Calculated properties

At the r2SCAN+U level, CaV3O7 in Pnma shows a mass per unit volume of 3.53 g/cc and an E_compound − E_competing phases of -1 meV/atom.
At the DFT-r2SCAN level, Li₂Y₃CuGe₃ in R3m, #160 shows a mass per unit volume of 5.30 g/cc, a cohesive energy of the solid of 4.15 eV/atom and a DOS at EF of 0.157 per eV per atom.
According to DFT-r2SCAN, FeCoPt in Imm2 has a mass per unit volume of 13.22 g/cc, an E_compound − E_competing phases of 65 meV/atom, a cohesive energy of the solid of 5.23 eV/atom and a DOS at EF of 0.45 per eV per atom.
According to DFT-r2SCAN, Rb₅Tl₂In₂I₉ in Immm, #71 has a mass per unit volume of 4.31 g/cc, an E_compound − E_competing phases of 16 meV/atom and a cohesive energy of the solid of 2.57 eV/atom.
According to DFT-r2SCAN, KPdF₃ in Pm3̄m, #221 has a mass per unit volume of 4.34 g/cc, an E_compound − E_competing phases of -20 meV/atom and a cohesive energy of the solid of 3.64 eV/atom. Measurements on KPdF3 (orthorhombic, GdFeO3 type, Pnma) find a density of 4.4 g/cm³ (calculated from X-ray cell).
According to r2SCAN+rVV10, calcium chloride hydroxide (Ca(OH)Cl) in P6₃mc, #186 has a mass per unit volume of 2.46 g/cc, an E_compound − E_competing phases of -65 meV/atom and a cohesive energy of the solid of 4.58 eV/atom.
According to DFT-r2SCAN, RhPd₃PtZn₅ in R3m, #160 has a mass per unit volume of 11.37 g/cc, an E_compound − E_competing phases of 6 meV/atom, a cohesive energy of the solid of 3.67 eV/atom and a DOS at EF of 0.35 per eV per atom.
At the DFT-PBE level, CdAl₂SiAs₄ in I4̄2m, #121 shows a mass per unit volume of 4.27 g/cc, an E_compound − E_competing phases of 5 meV/atom and a cohesive energy of the solid of 3.31 eV/atom.